First-principles data

Within r²SCAN+rVV10, a Cl atom (bonded to V; accepting an H bond from O; one of 3 alike) of intact adsorbed VOCl3 on silanol-terminated SiO2 (α-cristobalite, (101) face) with 4.9 single ≡Si–OH sites per nm² (adsorbed at a surface density of 0.61 × 10¹⁴ per cm²) is found to have a bond length Cl-V of 2.22 Å, a hydrogen-bond length from H to its acceptor (accepted from O) of 2.51 Å and a height above the adsorbate-free surface's top heavy atom of 2.2 Å.